Computed values

When WRuAg$_{2}$ (space group Ama2) is calculated with r2SCAN meta-GGA, the V/N is 16.3 Å³/atom.